First-principles data

According to GGA-PBEsol, the band of the Si-O stretch of OH bonded to Si (4 modes per cell) on dimerized Si(100)-(2×1) slab with one Si–OH and one Si–H bond per dimer (all Si–OH on the same side of the row) (cell covering 1.2 square nanometres) (remark: not checked against measurements) has an infrared intensity (per cell, field normal to the surface) of 250 km/mol.
At the GGA-PBEsol level, the band of the symmetric Si-O stretch of O bonded to C and Si (mixed with the skeletal bend at Si bonded to C and three O; Si-C stretch of CH2 bonded to C and Si; one mode per cell) at the reacting site after the step O-H* + Si(nPr)(OMe)3 → O-Si(nPr)(OMe)2* + MeOH on a-SiO$_{2}$ with 4.1 surface OH sites per nm² (cell covering 1.5 square nanometres) (remark: not checked against measurements; one small patch, and a learned potential made the glass; the product may have lower forms) shows an infrared intensity (per cell, field normal to the surface) of 60 km/mol.